DFT results

With DFT-r2SCAN, we obtain for an ordered substitutional alloy with Re occupying 1/16 of the Mo sites in molybdenum (Im$\bar{3}$m, cubic) (neutral Mo$_{15}$Re supercell, space group Pm-3m) (remark: good to about 1 Å³) a ΔV per Re atom vs. the undoped host of -1.1 Å^3.